formula, theory, specific GB resistivity γ [fΩ m²]
Σ9(114) copper bicrystal with a substitutional oxygen impurity at the small-volume boundary site, "LDA (SIESTA, on a learned potential's structure, single-ζ, mesh ang: 28, transmission mesh ang: 130)", 0.507